Crystal; Symmetry; Method; Result
monoclinic Ru2O2F3; #15; DFT-r2SCAN; "valence-band hole effective mass at an angle of 4° to c 0.60 m_0; effective hole mass parallel to b 9.8 m_0; effective mass of holes at 4° to the bc-plane normal 12 m_0"
HfPtCu; Cmcm; DFT-r2SCAN; "reflectance at a wavelength of 450 nm 39 %; reflectance at a wavelength of 550 nm 46 %; reflectance at a wavelength of 633 nm 51 %; reflectance at a wavelength of 650 nm 53 %"
monoclinic Rb2CdP2O7; #14; r²SCAN + spin-orbit coupling; "magnitude of the valence-band spin splitting 0.00 meV; spin-splitting coefficient α_VB 0.00 eV Å; energy separation of the spin-split conduction bands 0.00 meV; spin-splitting coefficient α_CB 0.00 eV Å"
FePd6In; P4/mmm; DFT-r2SCAN; "unscreened free-carrier plasma energy ħω_p 4.72 eV; smallest principal Drude plasma energy ħω_p 4.53 eV; −ε_1/ε_2 at 633 nm 0.39; solar absorptance of an opaque sample 33 %; VLT (10 nm film) 18 %; hyperbolic window width 0.00 eV"
BaNbRhAs2; I-4m2; DFT-r2SCAN; "L* value 73; CIELAB a* (+ red, − green) -5; b* (CIELAB color) 4; C* 7"
triclinic CuMg2(PO4)2; #2; r²SCAN+U; "depth of the other spin channel's band edge below the valence band maximum 0.12 eV; spin splitting between the conduction band edges 2.94 eV"
HfZr3C2Se2; P3m1; DFT-r2SCAN; "reflectance at a wavelength of 450 nm 35 %; reflectance at a wavelength of 550 nm 42 %; reflectance at a wavelength of 633 nm 50 %; reflectance at a wavelength of 650 nm 52 %"
C6H10N4; P21/c; r²SCAN+rVV10; "energy above the hull (EAH) 173 meV per atom; cohesive energy per atom 4.51 eV/atom; D_calc 1.47 g cm⁻³"
orthorhombic Ba-Ag-Zn compound BaAgZn2; #63; DFT-r2SCAN; "electron occupation of the 5p subshell per barium atom 6.0; band center ε_5p − E_F of occupied Ba states -14.23 eV; electron occupation of the 4d subshell per silver atom 9.9; band center ε_4d − E_F of occupied Ag states -5.37 eV; electron occupation of the 3d subshell per zinc atom 10; band center ε_3d − E_F of occupied Zn states -7.41 eV"
C16H14O7; P-1; r²SCAN+rVV10; "energy above the hull (EAH) 260 meV per atom; cohesive energy per atom 5.10 eV/atom; D_calc 1.49 g cm⁻³"
monoclinic PrSmBr5 (praseodymium samarium bromide); #11; r²SCAN+rVV10; atomic volume 30.4 A^3/atom
hexagonal K-Na-Au compound KNa6Au4; #187; DFT-r2SCAN; calculated electronic band gap 0.00 eV
orthorhombic NaBi3O4Br2; #38; r²SCAN shifted to the HSE06 gap; "direct absorption edge (α = 1 μm⁻¹) 4.04 eV; calculated offset of the absorption onset above the band gap 0.84 eV; direct absorption edge (α = 10 μm⁻¹) 4.38 eV; linear absorption coefficient (direct transitions, 589 nm) 0.00 per μm; maximum theoretical PV efficiency for a 0.5-micrometer-thick absorber (direct absorption only) 0.0 %"
BaAgZn2Ga; Imm2; DFT-r2SCAN; formation energy per atom -0.28 eV/atom
tetragonal dicalcium ruthenate; #139; DFT-r2SCAN; "nearest-neighbour Ru–O distance 1.92 angstrom; nearest-neighbour Ca–O distance 2.21 angstrom"
orthorhombic Sr(OH)2·H2O; #26; r²SCAN+rVV10; "nearest-neighbour O–H distance 0.97 angstrom; nearest-neighbour Sr–O distance 2.60 angstrom"